{"compound": "KCuTiSeS2", "space_group": "P21/m", "method": "DFT (r2SCAN)", "real part of the dielectric function at 633 nm": 6.0, "ε2 at 633 nm": 8.1}
{"compound": "Tm4B3C4", "space_group": "P-1", "method": "DFT (r2SCAN)", "real part of the dielectric function at 633 nm": 5.5, "ε2 at 633 nm": 8.1}
{"compound": "ZnInGa₆", "space_group": "P4/mmm, No. 123", "method": "DFT (r2SCAN)", "real part of the dielectric function at 633 nm": -58, "ε2 at 633 nm": 18}
{"compound": "LaCuZn", "space_group": "P6̄2m, No. 189", "method": "DFT (r2SCAN)", "real part of the dielectric function at 633 nm": -7.1, "ε2 at 633 nm": 20}
{"compound": "Pt₂AgB", "space_group": "R3̄m, No. 166", "method": "DFT (r2SCAN)", "real part of the dielectric function at 633 nm": -7.4, "ε2 at 633 nm": 15}
{"compound": "Hf₅AuSb₃", "space_group": "P6₃/mcm, No. 193", "method": "DFT (r2SCAN)", "real part of the dielectric function at 633 nm": 0.93, "ε2 at 633 nm": 21}
{"compound": "La₂ZnGa", "space_group": "P4/mmm, No. 123", "method": "DFT (r2SCAN)", "real part of the dielectric function at 633 nm": -4.7, "ε2 at 633 nm": 23}
{"compound": "Y3IrIn3Ge2", "space_group": "P-62m", "method": "DFT (r2SCAN)", "real part of the dielectric function at 633 nm": 10, "ε2 at 633 nm": 23}
{"compound": "LaRh2Sn", "space_group": "Pmmn", "method": "DFT (r2SCAN)", "real part of the dielectric function at 633 nm": -2.3, "ε2 at 633 nm": 19}
{"compound": "ZrIr₂Zn", "space_group": "Fm3̄m, No. 225", "method": "DFT (r2SCAN)", "real part of the dielectric function at 633 nm": -8.4, "ε2 at 633 nm": 22}
{"compound": "Ti₂VB₄", "space_group": "Immm, No. 71", "method": "DFT (r2SCAN)", "real part of the dielectric function at 633 nm": 2.2, "ε2 at 633 nm": 20}
{"compound": "Ca₃Pt₂Ag", "space_group": "Cmmm, No. 65", "method": "DFT (r2SCAN)", "real part of the dielectric function at 633 nm": -13, "ε2 at 633 nm": 12}
{"compound": "BaCo₂GeP", "space_group": "I4mm, No. 107", "method": "DFT (r2SCAN)", "real part of the dielectric function at 633 nm": -1.2, "ε2 at 633 nm": 12}
{"compound": "ScCo₄Zn₈", "space_group": "I4/mmm, No. 139", "method": "DFT (r2SCAN)", "real part of the dielectric function at 633 nm": -1.8, "ε2 at 633 nm": 20}
{"compound": "Y2AuGa", "space_group": "Amm2", "method": "DFT (r2SCAN)", "real part of the dielectric function at 633 nm": -2.1, "ε2 at 633 nm": 17}
{"compound": "Y2RhPtSi4", "space_group": "Amm2", "method": "DFT (r2SCAN)", "real part of the dielectric function at 633 nm": 0.21, "ε2 at 633 nm": 14}